Simulation summary

At the r2SCAN+rVV10 level, one Fe atom on free-standing pristine monolayer 1T-PtS2 (at its deepest site) shows a total spin moment M<sub>tot</sub> of 6 Bohr magnetons.
At the HSE06 (relaxed in HSE06) level, substitutional N at the O site in a-InGaZnO with In:Ga:Zn = 4:1:1 (O position, pre-defect bond distances (Å): 2.00 (Ga), 2.07 (Zn), 2.27 (In), 2.30 (In)) (remark: a learned potential made the glass; not checked against measurements, and a related check on crystals missed; one site in one model; includes a lasting rearrangement of the glass) shows a (+1/0) CTL below the CBM of -0.08 eV, a (0/-1) CTL below the CBM of 0.57 eV, a (+1/0) CTL above the VBM of 2.51 eV and a (0/-1) CTL above the VBM of 1.86 eV.
At the r2SCAN+rVV10 level, B2H6 adsorbed on Si(111), with one H on each top Si atom (coverage 0.87 per nm², intact) shows a surface deformation energy of 0.00 eV, an adsorbate preparation energy of 0.00 eV, an interaction energy of the deformed adsorbate and surface of -0.15 eV and an E<sub>ads</sub>,nl (nonlocal dispersion part of the adsorption energy) of -0.12 eV.
According to rev-vdW-DF2, Mo(C<sub>2</sub>H<sub>4</sub>)Br<sub>3</sub> on Mo(110) (remark: some starts fell apart, so it may be short-lived) has a minimum Mo-Mo bond length between adsorbate and surface of 2.41 Å, a shortest Br–Mo bond length between adsorbate and surface of 2.67 Å, a shortest C–Mo bond length between adsorbate and surface of 2.28 Å, a shortest H–Mo bond length between adsorbate and surface of 2.11 Å, a longest Mo-Br bond length in the adsorbate of 2.98 Å and an intra-adsorbate Mo–C bond length of 2.32 Å.
At the transition-state theory on rev-vdW-DF2//r2SCAN+rVV10 level, the etch step *HfF4 + HF(g) → *HfF4-F + H (on 1 O) (HF splitting its H-F bond) on fluorine-terminated m-HfO<sub>2</sub>(-111) with a F surface density of 18.3 nm⁻² (site with one Hf atom initially bonded to three O (1.96, 1.98, 2.22 Å) and four F (2.01, 2.05, 2.14, 2.34 Å), 1.31 nm² surface cell) (remark: not checked against measurements; the surface is metastable, as it has a lower form) shows a lg(r/s⁻¹) per free surface site at 25 °C, starting from the gas at a pressure of 1 Torr of -9.8, a lg(r/s⁻¹) per free surface site at 250 °C, starting from the gas at a pressure of 1 Torr of -4.7, a lg(r/s⁻¹) per free surface site at 600 °C, starting from the gas at a pressure of 1 Torr of -2.0, a log10 of the kinetic constant in s⁻¹ for the adsorbed molecule passing over the barrier at 25 °C of -9.0, a log10 of the kinetic constant in s⁻¹ for the adsorbed molecule passing over the barrier at 250 °C of 0.3 and a log10 of the kinetic constant in s⁻¹ for the adsorbed molecule passing over the barrier at 600 °C of 5.3.
According to r2SCAN + T-matrix and Boltzmann transport, Zn<sub>C</sub> in 4H-carborundum [P6<sub>3</sub>mc] (4H, C(h) site, charge state +1, 3 unpaired electrons, free-carrier scattering neglected, defect concentration 1×10²⁰ cm⁻³, directionally averaged) (remark: this method missed its lab check on dopants that give free carriers; the defect's scattering is probably a little low; leaves out scattering by the defect's spin or reorientation) has a lattice thermal conductivity at 300 K with a boundary scattering length of 20 nm of 24.2 W/mK, a lattice thermal conductivity at 300 K with a boundary scattering length of 100 nm of 50.3 W/mK and a lattice thermal conductivity at 300 K with a boundary scattering length of 1000 nm of 83.9 W/mK.
According to r2SCAN, a Ga atom (bonded to 4 O; 2.97 Å from the defect) at an O vacancy (charge +2; the missing O was bonded to 1 In and 3 Zn; nearest metals In at 1.6 Å, Zn at 2.5 Å, Zn at 2.5 Å, Zn at 2.7 Å and Ga at 3.0 Å) in a-InGaZnO (In:Ga:Zn = 1:1:4) (remark: not checked against measurements; a learned potential made the glass; without the cell's charged background, about 0.2 eV higher per unit of positive charge; with the core hole its sign may differ) has a ΔE<sub>B</sub>(Ga 1s, initial state) with respect to the pristine-film Ga average of 0.09 eV and an initial-state chemical shift of the Ga 1s XPS binding energy from the same atom's defect-free value of 0.06 eV.
At the LC-ωPBE-D3(BJ)/SMD//B3LYP-D4 level, Si–Ge bond oxidation by peracetic acid in water (SiH<sub>2</sub>(OH)–Ge(GeH<sub>3</sub>)<sub>3</sub> cluster model of SiGe) (reactants plus 3 explicit H2O, etchant conc. 1 M, multistep oxidative route) (remark: this method missed its lab check; in ωB97M-V/SMD it lies below a neighboring minimum, so is no barrier from that side) shows a free energy of TS1 (Si–O formation with H transfer) relative to the isolated reactants at 25 °C of 61.4 kJ/mol and a ΔG(separated reactants → TS2) at 25 °C with 2 H transfers in TS2 of 55.4 kJ/mol.